monoclinic P21/c Hf₀.₅Zr₀.₅O₂ co-doped with Ba (6.25%) and W (6.25%) on the cation sublattice, no applied stress, one SQS realization with cell contents Hf₁₄Zr₁₄Ba₂W₂O₆₄; DFT-PBEsol; average clamped static dielectric constant 24.1; minimum principal static dielectric constant (clamped, constant strain) 19.8; median principal value of the static relative permittivity tensor, constant strain 25.0; maximum principal static dielectric constant, strain-clamped 27.5
6.25 cat.% La-doped tetragonal (P42/nmc) HfO₂ with charge-compensating vacancies on 1.56% of the oxygen sites and the dopants filling consecutive cation planes perpendicular to the c axis of the polar phase, no external stress, supercell composition Hf₃₀La₂O₆₃; hybrid DFT (HSE06) (remark: the same calculation in r2SCAN+rVV10 missed its lab check; the tetragonal cell is distorted, and is tetragonal only on average; linear only in small fields); average clamped static dielectric constant 30.6; minimum principal static dielectric constant (clamped, constant strain) 24.2; median principal value of the static relative permittivity tensor, constant strain 29.2; maximum principal static dielectric constant, strain-clamped 38.4
monoclinic (P21/c) HfO2 with Mg on 6.25% of the cation sites and W on 6.25% of the cation sites, stress-free, one quasi-random Hf28Mg2W2O64 cell; DFT-PBEsol; average clamped static dielectric constant 19.4; minimum principal static dielectric constant (clamped, constant strain) 15.8; median principal value of the static relative permittivity tensor, constant strain 20.3; maximum principal static dielectric constant, strain-clamped 22.1
(100)-oriented anatase TiO₂/ZrO₂ superlattice, 3 and 1 cation planes in turn, stress-free, space group P21/m, the ideal anatase cell's axes, single domain at 0 K and fixed strain; DFT-PBEsol (remark: the same calculation in r2SCAN+rVV10 missed its lab check); mean static dielectric constant ε_0 57.8; static k value (out of plane) 75.6; static k-value in the a direction 76.0; static ε_r along b 68.2; static permittivity parallel to the c axis 29.3
Pca2₁ HfO₂ with Al on 12.5% and Mo on 6.25% of the cation sites, no applied stress, one SQS realization with cell contents Hf₂₆Al₄Mo₂O₆₄; DFT-PBEsol; average clamped static dielectric constant 25.5; static dielectric tensor component ε_11 at fixed strain, with 1 along the long axis a 20.0; static relative permittivity ε_r along the b axis at constant strain 28.7; clamped static relative permittivity along the polar axis c 27.8
a (110) superlattice of perovskite SrTiO3 and SrSnO3, 1 and 1 cation planes in turn, stress-free, space group P21, pseudocubic axes a ≤ b, single domain at 0 K and fixed strain; DFT-PBEsol (remark: the same calculation in r2SCAN+rVV10 missed its lab check; omits the quantum motion that keeps real SrTiO3 non-polar); mean static dielectric constant ε_0 28.3; static k value (out of plane) 33.8; static k-value in the a direction 31.3; static ε_r along b 29.9; static permittivity parallel to the c axis 23.8
perovskite cell of 8 BaZrO₃ units with 1 of its zirconium atoms replaced by germanium, unstressed C2/m cell, pseudocubic setting a ≤ b ≤ c, monodomain, constant strain, 0 K; DFT (LDA) (remark: the same calculation in r2SCAN+rVV10 missed its lab check; its symmetry isn't settled); mean static dielectric constant ε_0 45.8; static k-value in the a direction 46.9; static ε_r along b 45.3; static permittivity parallel to the c axis 45.3
m-phase ZrO₂ (P21/c) with a tin content of 6.25% of all cations, in-plane cell vectors of the polar phase's (001) plane scaled by 0% biaxial strain, own orientation of lowest energy, one special quasi-random Zr₃₀Sn₂O₆₄ cell; r2SCAN+rVV10 (remark: not checked against measurements); average clamped static dielectric constant 19.6; zero-frequency out-of-plane permittivity, strain-clamped, with the long axis along the film normal and an in-plane twofold axis 16.3; direction-averaged optical permittivity 4.90; minimum principal static dielectric constant (clamped, constant strain) 16.0; median principal value of the static relative permittivity tensor, constant strain 21.0; maximum principal static dielectric constant, strain-clamped 21.8
V,N-codoped polar orthorhombic ZrO₂ (Pca2₁) with V on 3.12% of cation sites and N on 1.56% of anion sites, no applied stress, one SQS realization with cell contents Zr₃₁VO₆₃N; DFT (r2SCAN); average clamped static dielectric constant 26.8; static dielectric tensor component ε_11 at fixed strain, with 1 along the long axis a 22.1; static relative permittivity ε_r along the b axis at constant strain 29.0; clamped static relative permittivity along the polar axis c 29.2
HfO₂:Y (monoclinic P21/c, Y = 6.25% of cations, compensating V_O = 1.56% of O sites, adjacent cation planes ⊥ polar-phase b filled sequentially with Y), no external stress, supercell composition Hf₃₀Y₂O₆₃; hybrid DFT (HSE06); average clamped static dielectric constant 16.9; minimum principal static dielectric constant (clamped, constant strain) 14.5; median principal value of the static relative permittivity tensor, constant strain 17.5; maximum principal static dielectric constant, strain-clamped 18.7
polar orthorhombic (Pca21) Hf0.5Zr0.5O2 with Ga on 3.12% of the cation sites and F on 1.56% of the anion sites, stress-free, one quasi-random Zr16Hf15GaO63F cell; r2SCAN+rVV10; average clamped static dielectric constant 22.9; static dielectric tensor component ε_11 at fixed strain, with 1 along the long axis a 20.2; static relative permittivity ε_r along the b axis at constant strain 24.4; clamped static relative permittivity along the polar axis c 24.1
SrTiO₃-based perovskite alloy with 4 Ba on the Sr sublattice and 4 Hf on the Ti sublattice per 8 formula units, single special quasirandom structure, zero stress, SG Cc, pseudocubic a ≤ b ≤ c, monodomain, 0 K, clamped; DFT-PBEsol (remark: the same calculation in r2SCAN+rVV10 missed its lab check; omits the quantum motion that keeps real SrTiO3 non-polar); mean static dielectric constant ε_0 56.4; static k-value in the a direction 64.0; static ε_r along b 52.5; static permittivity parallel to the c axis 52.5
rock-salt MgO with 4 Zn for Mg in 16 formula units, one quasi-random cell, stress-free, space group Fmm2, pseudocubic axes a ≤ b ≤ c, single domain at 0 K and fixed strain; DFT (LDA) (remark: the same calculation in r2SCAN+rVV10 missed its lab check; r2SCAN+rVV10 misses the rise in permittivity seen in real (Be,Mg)O films); mean static dielectric constant ε_0 11.9; static k-value in the a direction 11.8; static ε_r along b 11.8; static permittivity parallel to the c axis 11.9
tetragonal Hf₀.₅Zr₀.₅O₂:Sr,W (P42/nmc, 3.12% Sr and 3.12% W relative to all cations), no applied stress, one SQS realization with cell contents Hf₁₅Zr₁₅SrWO₆₄; DFT (LDA) (remark: the same calculation in r2SCAN+rVV10 missed its lab check; linear only in small fields); average clamped static dielectric constant 43.9; minimum principal static dielectric constant (clamped, constant strain) 21.9; median principal value of the static relative permittivity tensor, constant strain 49.8; maximum principal static dielectric constant, strain-clamped 59.9
sodium-doped Hf₀.₅Zr₀.₅O₂ in the polar Pca2_1 phase, Na on 6.25% of cation sites with compensating V_O on 4.69% of O sites, no applied stress, one SQS realization with cell contents Hf₁₅Zr₁₅Na₂O₆₁; hybrid DFT (HSE06) (remark: linear only in small fields); average clamped static dielectric constant 26.3; static dielectric tensor component ε_11 at fixed strain, with 1 along the long axis a 21.4; static relative permittivity ε_r along the b axis at constant strain 23.7; clamped static relative permittivity along the polar axis c 33.9
magnesium-doped Hf₀.₂₅Zr₀.₇₅O₂ in the polar Pca2_1 phase, Mg on 3.12% of cation sites with compensating V_O on 1.56% of O sites, no applied stress, one SQS realization with cell contents Zr₂₄Hf₇MgO₆₃; DFT (r2SCAN); average clamped static dielectric constant 24.8; static dielectric tensor component ε_11 at fixed strain, with 1 along the long axis a 20.9; static relative permittivity ε_r along the b axis at constant strain 26.3; clamped static relative permittivity along the polar axis c 27.0